First-principles data

| Crystal | Symmetry | System | Functional | Remark | Surface formation energy [J m⁻²] |
|---|---|---|---|---|---|
| Ge$_{3}$C(11$\bar{2}$0) slab | P3m1, no. 156 | 9.1 Å thick film | DFT-LDA | doubtful: it includes the strain energy of another functional's geometry | 0.60 |
| Fe$_{3}$Mn$_{2}$(001) slab | C2/m, no. 12 | 13.3 Å thick film | MACE-MPA-0 (machine-learned potential) | - | 2.67 |
| ilmenite-type cadmium metastannate(0001) slab | - | 5.0 Å thick film | MACE-MPA-0 (machine-learned potential) | - | 0.60 |
| Pd$_{4}$Se(001) slab | P$\bar{4}$2$_{1}$c, no. 114 | 5.6 Å thick film | DFT-LDA | doubtful: it includes the strain energy of another functional's geometry | 1.47 |
| rock-salt ScSb | Fm-3m | (001) surface, 11.8 Å film | PET-OMAD-S (machine-learned potential) | - | 0.63 |
| GaIn$_{4}$P$_{3}$As$_{2}$(11$\bar{2}$0) slab | R3m, no. 160 | 6.2 Å thick film | PBE+D3 | doubtful: it includes the strain energy of another functional's geometry | 0.70 |
| AlB2N3 | Imm2 | (100) surface, 5.5 Å film | PET-OMAD-S+D3(BJ) (machine-learned potential) | - | 2.29 |
| K$_{2}$ClBr(11$\bar{2}$0) slab | R$\bar{3}$m, no. 166 | 6.8 Å thick film | MACE-MPA-0+D3(BJ) (machine-learned potential) | - | 0.41 |